1. diamond (carbon), Ti substitutional, charge +1, spin 1/2, about C1 symmetry, nucleus: C with 4 C at 1.53 to 1.55 Å, 3.63 Å from the atom with the most spin: PBEsol on HSE06 geometries isotropic ¹³C hyperfine coupling constant 2.36 MHz, dipolar part of the ¹³C hyperfine interaction, (A∥ − A_iso)/2 1.64 MHz, net unpaired spin inside the atomic Voronoi polyhedron 0.011 electrons
2. 4H-silicon carbide, Cl–P complex (Cl_C–P_Si), 4H polytype, charge -1, spin 1/2, on the hexagonal site of C and the quasi-cubic site of Si, about C1 symmetry, nucleus: C with 4 Si at 1.84 to 1.89 Å, 1.84 Å from the atom with the most spin: DD-PBE0 on HSE06 geometries (remark: rough, as it's sensitive to the k-mesh) isotropic ¹³C hyperfine coupling constant 21.4 MHz, dipolar part of the ¹³C hyperfine interaction, (A∥ − A_iso)/2 2.77 MHz